Relaxed structures from a DFT study of the gas-phase ligand exchange TaH3Cp2 + SiH3N(CH3)2 → TaH2(N(CH3)2)Cp2 + SiH4

They can include metastable forms and fragments. Learned potentials proposed many of the starting structures.

A free molecule (12 C, 18 H, 1 N and 1 Ta atoms, singlet), relaxed in ωB97X-D3(BJ):
32
pbc="F F F"
Ta 0.273 0.143 -0.482
C -0.734 -0.797 2.232
H -1.315 -1.401 1.516
H -1.456 -0.096 2.713
H -0.391 -1.484 3.034
N 0.369 -0.124 1.591
C 1.091 0.665 2.557
H 0.5 1.539 2.924
H 2.021 1.056 2.124
H 1.351 0.07 3.457
C 1.872 -1.628 -0.887
H 2.895 -1.516 -0.533
C 1.373 -1.217 -2.164
H 1.959 -0.778 -2.968
C -0.003 -1.529 -2.207
H -0.668 -1.359 -3.05
C -0.359 -2.153 -0.967
H -1.346 -2.528 -0.699
C 0.81 -2.246 -0.185
H 0.869 -2.633 0.829
C -1.57 1.041 -1.738
H -1.924 0.553 -2.643
C -2.055 0.8 -0.409
H -2.826 0.086 -0.126
C -1.398 1.702 0.453
H -1.525 1.758 1.532
C -0.461 2.445 -0.3
H 0.218 3.202 0.089
C -0.596 2.06 -1.673
H -0.067 2.502 -2.514
H 1.748 0.922 0.066
H 1.347 0.941 -1.571
